- ZrAgF6 (P-1): r²SCAN elastic constant (C24) -8.5 GPa, elastic constant (C25) 7.3 GPa, elastic constant (C26) -1.3 GPa, elastic constant (C34) 8.2 GPa, elastic constant (C35) -3.2 GPa, elastic constant (C36) -2.6 GPa
- Ga3In3CuGe2 (P-62m): r²SCAN unscreened plasma energy of free electrons 7.04 eV, lowest plasmon 13.35 eV, plasmonic quality −ε1/ε2 at 633 nm 1.2, sunlight absorbed by an opaque piece 17 %, daylight through a 10 nm film 9 %, width of hyperbolic range 0.00 eV